compound & symmetry & system & functional & remark & result \\
\hline
V$_2$MoSn & Ama2 & ε$_{biax}$ = +0.75% in the (010) plane & PET-OMat-S (machine-learned potential) & - & strain-induced change in total energy 1.301 meV per atom; mean in-plane stress (negative in compression) 1.838 GPa \\
Hg$_2$GaAlCl$_4$ & Cm & - & r²SCAN & without LO-TO splitting & ω$_{max}$(Γ) 498 cm-1 \\
FeTlAl & I4mm & - & PBEsol & - & crystallographic density D$_x$ 9.804 g/cm^3; mean nearest-neighbour (NN) spacing 2.560 Å; lattice parameter a 3.165 Å; mean Tl-site bond distance (CN = 10) 2.953 Å \\
Hg$_2$SnSiP$_4$ & Aem2 & - & r²SCAN & doubtful: the gap is so narrow that the bands may be inverted & average electron effective mass 0.06 m₀ \\
MgZr$_3$P & Pm$\bar{3}$m & - & MACE-MPA-0 (machine-learned potential) & - & G$_{Hill}$ 35.39 GPa; E$_{VRH}$ 93.47 GPa; stiffness matrix element C11 206.9 GPa; stiffness matrix element C12 26.80 GPa; stiffness matrix element C44 16.68 GPa; Poisson's ratio (Hill) 0.321 \\
Ag$_2$InGaSeTe$_3$ & Cm & Cm site ordering, fraction of unlike pairs = 50% & PBEsol & - & enthalpy of formation -0.23 eV atom⁻¹ \\
YHf$_2$Al$_4$ & I4/mmm & ε$_{biax}$ = +0.8% in the (001) plane & r²SCAN & - & volume per atom 20.3 Å^3/atom \\
TaPt$_3$Se$_8$ & C2/m & +1.6% [001] uniaxial strain, lateral dimensions fixed & r2SCAN+D3(BJ) & - & density of states within about 0.4 eV of the Fermi energy 0.266 states/eV per atom; strain-induced change in total energy 2.437 meV per atom; uniaxial stress (+ tensile, − compressive) 2.102 GPa \\
CaSbO$_3$ & R$\bar{3}$ & - & mBEEF & - & volume per atom 13.8 Å^3/atom \\
TaCo & P21/m & - & r2SCAN+rVV10 & - & enthalpy of formation -0.15 eV atom⁻¹ \\
CaCoNiGa$_2$ & P4$_2$/mmc & using the CaCoNiSi$_2$ cell parameters & r²SCAN & - & density of states within about 0.2 eV of the Fermi energy 0.480 states/eV per atom \\
HfZrMn$_3$Ge$_4$ & Fmm2 & - & BEEF-vdW & doubtful: it includes the strain energy of another functional's geometry & enthalpy of formation -0.37 eV atom⁻¹ \\